Formula & Case & Method & Remark & Stable charge across the gap of Si0.5Ge0.5 [e] \\
\hline
V_O near the interface of SiO₂ on Si₀.₅Ge₀.₅(001), Si₀.₅Ge₀.₅ lattice-matched in plane to Si & 0.4 Å into the amorphous SiO2 from interface 1, at a site bonded to 2 Si & TASK & one site in one model; shallow levels aren't counted & 0.00 \\